Calculated properties

| crystal | case | functional | remark | result |
|---|---|---|---|---|
| clean GaN(10-10) surface | etch step NF3(g) → 3 F (each on 1 Ga) + N (on 1 N), which frees N2 (NF3 breaking its N-F bond), 0.99 nm² cell | RPBE//r²SCAN+rVV10 | not checked against measurements | ΔE_ads prior to reaction (< 0 when bound) 0.17 eV; E_rxn (product minus isolated reactants) -7.38 eV |
| clean Si0.75Ge0.25(001)-(2×1) at the in-plane lattice constant of Si (−1.0% strain) | reaction AsH3(g) → AsH2* + H* (dissociative adsorption) at the two atoms of one dimer (bare Ge and bare Ge), 2.36 nm² cell | r²SCAN+rVV10 | not checked against measurements; one random arrangement of the alloy; the adsorbed state is at another site | adsorption energy of the reactant before it reacts (negative values mean binding) -0.97 eV |
| H/Si(001)-(2×1) | reaction Ge2H6(g) + H* → GeH3* + GeH4(g) (exchange with a surface group; the molecule's Ge atom gives one of its own H atoms to the leaving group, and takes the surface's) at a surface Ge atom next to Ge, 2.36 nm² cell | rev-vdW-DF2//r²SCAN+rVV10 | not checked against measurements | adsorption energy of the reactant before it reacts (negative values mean binding) -0.34 eV; reaction energy ΔE, separated reactants → separated products -0.29 eV; energy of reaction from isolated reactants to adsorbed products, before any product desorbs -0.50 eV; E_des of the gaseous product 0.21 eV |
| (0001)-oriented α-Al2O3 with a hydroxylated surface, 15.3 bridge-bonded OH per nm² | reaction O-SiMe3* + AlMe3 → O-AlMe2* + SiMe4 (inhibitor's displacement; following O-H* + SiMe3(NMe2) → O-SiMe3* + HNMe2; the grafted Si is bonded to one O of the surface), 1.37 nm² cell | rev-vdW-DF2//r²SCAN+rVV10 | not checked against measurements | adsorption energy of the reactant before it reacts (negative values mean binding) -0.47 eV; E(separated products, best site found) − E(separated reactants) -1.34 eV |
| H-terminated Si(111) (one H per surface Si atom) | etch step (*Si)GeF3 + HF(g) → *SiH + GeF4(g) (HF breaking the last Ge-Si back bond), 1.15 nm² cell | RPBE//r²SCAN+rVV10 | not checked against measurements | ΔE_ads prior to reaction (< 0 when bound) -0.12 eV; overall reaction energy (isolated reactants to isolated products) 0.16 eV; ΔE_rxn from isolated reactants to adsorbed products (before desorption) 0.29 eV; desorption energy of the gas-phase product -0.12 eV |
| hydroxylated low-quartz SiO2(0001) with 9.7 geminal Si-OH per nm² | etch step (*O)2Si(OH)2 + HBr(g) → (*O)2SiBr(OH) + H2O(g) (HBr replacing OH), 1.44 nm² cell | HSE06-D3(BJ)//r²SCAN+rVV10 | not checked against measurements | ΔE_ads before reaction (negative if bound) -0.27 eV; overall reaction energy, separated reactants to separated products 0.45 eV; energy of reaction from the isolated reactants to the adsorbed products, without desorption 0.25 eV; desorption energy (E_des) of the gas-phase product 0.20 eV |
| clean Ge(001) 2×1 | reaction GeH4(g) → GeH3* + H* (dissociative adsorption; GeH3 goes to the Ge atom and H to the Ga atom) at the two atoms of one dimer (bare Ge and bare Ga), 2.56 nm² cell | HSE06-D3(BJ)//r²SCAN+rVV10 | not checked against measurements | adsorption energy of the reactant before it reacts (negative values mean binding) -0.47 eV; energy change on going from the separated reactants to the product -1.21 eV |
| germanium (100) surface in the 2×1 reconstruction with one hydrogen atom at each end of every dimer | etch step (*Ge)2(*GeH)GeH + HCl(g) → (*Ge)2GeHCl + *GeH2 (HCl breaking the Ge-Ge dimer bond), 1.28 nm² cell | HSE06-D3(BJ)//r²SCAN+rVV10 | not checked against measurements | ΔE_ads prior to reaction (< 0 when bound) -0.19 eV; E_rxn (product minus isolated reactants) -0.58 eV |
| pristine W(110) surface | reaction SiH2Cl2 → SiH2Cl* + Cl* (dissociative adsorption), 1.13 nm² cell | rev-vdW-DF2//r²SCAN+rVV10 | not checked against measurements | adsorption energy of the reactant before it reacts (negative values mean binding) -2.71 eV; energy change on going from the separated reactants to the product -3.44 eV |
| fluorinated monoclinic HfO2(-111), with 18.3 F per nm² | ligand transfer F* + Hacac → acac* + HF, which hands acac to a top Hf atom (originally bonded to 5 F and 3 O), 1.31 nm² cell | HSE06-D3(BJ)//r²SCAN+rVV10 | not checked against measurements; the starting site has a lower form; the surface is metastable, as it has a lower form | ΔE_ads before reaction (negative if bound) -1.48 eV; overall reaction energy, separated reactants to separated products -0.63 eV |
| clean Si(001)-2×1, with one As atom in the nearest like top site that isn't bonded to the site | reaction PH3(g) → PH2* + H* (dissociative adsorption) at the two atoms of one dimer (bare Si and bare Si), 2.36 nm² cell | RPBE//r²SCAN+rVV10 | not checked against measurements; the adsorbed state is at another site | adsorption energy of the reactant before it reacts (negative values mean binding) -0.73 eV |
| NH2/NH-terminated β-Si3N4(0001) (6.0 and 6.0 nm⁻², respectively) | etch step (*N)2Si(OH)2 + H2O(g) → (*N)Si(OH)3 + *NH (H2O breaking the Si-N back bond; once the site has reacted with 1 H2O; the site also has a dative bond to *NH2), 1.50 nm² cell | RPBE//r²SCAN+rVV10 | not checked against measurements | ΔE_ads before reaction (negative if bound) -0.25 eV |